formula & symmetry & method & remark & lead of parallel spins over the best other order [meV per magnetic atom] \\
\hline
spinel iron orthogermanate & - & r2SCAN+rVV10 & - & 20.7 \\
Fe3TiO6 & P1 & r2SCAN+U & - & -90.4 \\
tetragonal P1 S1 U1 & P4/nmm, #129 & r²SCAN & the magnetic order is undecided & 0.7 \\
tetragonal Co4 K1 La1 P4 & P4/mmm, #123 & r²SCAN & the magnetic order is undecided & 0.0 \\
monoclinic Cl6 Mn1 Rb2 Ti1 & C2/m, #12 & r2SCAN+U+rVV10 & the magnetic order is undecided & -92 \\
monoclinic Rb$_{4}$CrO(CO$_{3}$)$_{2}$(HCO$_{3}$) & Pm, #6 & r2SCAN+U & - & -132 \\
BaFeO3 & R3m & r2SCAN+U & - & -63 \\
orthorhombic Cs1 Fe1 S3 Sn1 & Fmmm, #69 & r2SCAN+rVV10 & - & -363.2 \\